Ti3C2As [P63/mmc, #194], neutral As self-interstitial, 48-atom cell, from the pure elements; r2SCAN+D3(BJ) (remark: doubtful: it includes the strain energy of another functional's geometry); formation energy: 4.90 eV